First-principles data

## Au4Tl4Se2TeS (Imm2, No. 44)
r2SCAN meta-GGA results
CBM effective mass: 0.34 m_0

## GdTeCl (P4/nmm)
HSE06 hybrid DFT results
CBM effective mass: 0.36 m_0

## Hg2Li2RbCsS4 (Cmm2, No. 35)
DFT (PBEsol) results
CBM effective mass: 0.56 m_0

## Zn4Hg2TeSSe4 (C2, No. 5)
TASK results
CBM effective mass: 0.13 m_0

## Rb3KSe2 (P-4m2)
DFT (PBEsol) results
CBM effective mass: 0.31 m_0

## Mg2Ba2As2O (I4/mmm, No. 139)
DFT (PBEsol) results
remark: doubtful: the gap is so narrow that the bands may be inverted
CBM effective mass: 0.13 m_0

## AuRb2Cs2I2Br (Cmmm, No. 65)
WC results
remark: doubtful
CBM effective mass: 0.59 m_0

## AlAgSiS4 (I-4, No. 82)
r2SCAN meta-GGA results
CBM effective mass: 0.61 m_0

## FeInBr6 (P-1, No. 2)
r2SCAN+rVV10 results
CBM effective mass: 1.80 m_0

## Na2FrAsTe4 (I-42m, No. 121)
r2SCAN+D3(BJ) results
CBM effective mass: 0.56 m_0

## Rb2AsPSe6 (Imm2, No. 44)
HLE16 results
CBM effective mass: 0.74 m_0

## GaBP2 (R3m)
r2SCAN+D3(BJ) results
CBM effective mass: 0.31 m_0

## CaB2SiO6 (R-3, No. 148)
r2SCAN meta-GGA results
CBM effective mass: 2.11 m_0

## Pb2MgBr5Cl (Cm, No. 8)
SCAN+rVV10 results
CBM effective mass: 0.55 m_0

## CsAlH2 (Cmcm)
WC results
CBM effective mass: 0.29 m_0

## GaAlBP3 (P3m1)
DFT (PBEsol) results
CBM effective mass: 0.39 m_0

## Na2SiN2 (C2/m, No. 12)
GAM results
CBM effective mass: 0.29 m_0

## In4Ga3N7 (R3m)
r2SCAN meta-GGA results
CBM effective mass: 0.05 m_0

## Ge2Y2S5 (P-3m1)
DFT-LDA results
CBM effective mass: 0.30 m_0

## Sr2LaTaO6 (C2/m)
WC results
CBM effective mass: 0.76 m_0

## Ge2SeS (Cm, No. 8)
r2SCAN+rVV10 results
remark: doubtful: the gap is so narrow that the bands may be inverted
CBM effective mass: 0.30 m_0

## RbVCl6 (F-43m)
r2SCAN meta-GGA results
remark: doubtful
CBM effective mass: 2.18 m_0

## FrLuS2 (P63/mmc)
r2SCAN meta-GGA results
CBM effective mass: 0.44 m_0

## RbBa2TaO5 (Immm)
optB88-vdW results
remark: doubtful
CBM effective mass: 1.23 m_0